Computed values

- a shorted capacitor of polar (Pca21) HfO2 (111) between N-ended MoN(0001) electrodes, 6 cation planes thick, NiAs-type MoN strained to fit the film, abrupt single-domain model, polarization counted from cubic fluorite: r2SCAN+rVV10 (remark: not checked against measurements; the electrode is strained by up to 5.9%; an electrode reconstructed) out-of-plane electric field in the film (negative if it opposes the polarization) -1.7 MV/cm